Computed values

| crystal | symmetry | case | method | remark | result |
|---|---|---|---|---|---|
| aqueous cleavage of the Si-C bond of Si(OH)3-CH2NH2 (a cluster model of a low-k film, as made or after a plasma) by water | - | microsolvated by 3 additional waters, in pure water, associative channel | ωB97M-V/SMD//B3LYP-D4 | this method missed its lab check | Gibbs energy change ΔG for forming the prereaction complex from the separated reactants at 25 °C 4.3 kJ mol⁻¹; Gibbs free energy of the first transition state (Si-O bond formation) relative to the separated reactants at 25 °C 50.8 kJ mol⁻¹; free energy ΔG of the reaction intermediate referenced to infinitely separated reactants (adduct, 25 °C) 22.2 kJ mol⁻¹; Gibbs energy at 25 °C of the second transition state, where the Si–C bond is cleaved and hydrogen is transferred, referenced to infinitely separated reactants 100.8 kJ mol⁻¹; ΔGPC relative to isolated reactants (T = 25 °C) -105.4 kJ mol⁻¹ |
| aluminum nitride | - | Ge dopant on a N site (Ge_N), net spin moment: 3 μB for charge +2, 2 μB for charge +1 | HISS | such values missed their lab check | Eem for electron capture at q = +2 (vertical, if radiative) 3.62 eV; vertical excitation energy from the defect level to the CBM, initial charge state +1 5.23 eV; vertical emission energy for radiative hole capture at charge state +1 1.39 eV; vertical photoionisation energy for hole release from charge state +2 3.00 eV |
| cobalt | P63/mmc, No. 194 | vacancy-trapped oxygen, ferromagnetic, equilibrium vacancy concentration, H2O and H2 at 1 bar each, assuming no compound formation | r2SCAN on rescaled RPBE geometries | not checked against measurements; this functional tends to overestimate metals' moments | log10 of the equilibrium concentration of dissolved O in atoms per host atom at 100 °C -37.1; log10 of the equilibrium concentration of dissolved O in atoms per host atom at 400 °C -21.1; log10 of the equilibrium concentration of dissolved O in atoms per host atom at 800 °C -13.5 |
| amorphous InGaO_x (In/Ga = 3/1) | - | Ga atom (bonded to 5 O; 3.88 Å from the defect) at an O vacancy holding one H (charge +1; as H on metal; the missing O was bonded to 1 In and 2 Ga; nearest metals Ga at 1.8 Å, Ga at 2.2 Å, In at 2.3 Å, In at 3.2 Å and Ga at 3.2 Å) | DFT (r2SCAN) | not checked against measurements; a learned potential made the glass; without the cell's charged background, about 0.2 eV higher per unit of positive charge; with the core hole its sign may differ | initial-state Ga 1s core-level binding energy shift relative to the Ga average in the defect-free film -0.15 eV; initial-state Ga 1s core-level binding energy shift relative to the same atom in the defect-free structure 0.06 eV |
| molybdenum disilicide | I4/mmm, No. 139 | freestanding [100]-oriented nanowire, 0.56 nm in diameter,, wire stoichiometry Mo2Si4, 6 atoms in the 1D unit cell, temperature 300 K, axial current flow | PBEsol + non-self-consistent spin-orbit coupling on rescaled r2SCAN geometries | not checked against measurements; partly reconstructed from the ideal cut; very sensitive to the Fermi level | conductance in the ballistic limit (Fermi energy shifted by -0.2 eV) 3.41 G₀; conductance in the ballistic limit (Fermi energy shifted by -0.1 eV) 2.07 G₀; conductance in the ballistic limit (Fermi energy shifted by +0.1 eV) 2.01 G₀; conductance in the ballistic limit (Fermi energy shifted by +0.2 eV) 3.89 G₀ |
| the reaction BN* → B* + N* on Si-terminated tetragonal WSi2(112) | - | - | RPBE//rev-vdW-DF2 | the surface itself rearranges | Ea from the adsorbed reactant 1.35 eV |
| SrO termination of the clean tetragonal SrTiO3(001) surface | - | etch step *OH + *OH → *O + H2O(g) (H2O forming from OH and a neighbouring OH; once the site has reacted with 2 HBr), 1.21 nm² slab cell | rev-vdW-DF2//r2SCAN+rVV10 | not checked against measurements; a higher saddle may lie on the way; the initial surface may have a lower form; the saddle covers only a later part of the step | barrier height 0.36 eV; overall barrier height with desorption, max(Ej − Ei) for state j after state i 1.37 eV |
| surface decomposition of CHOH* to COH* + H* on the Si termination of Mo3Si(110) | - | - | optB88-vdW//rev-vdW-DF2 | not checked against measurements | reaction energy at infinite separation of the adsorbed species 0.58 eV |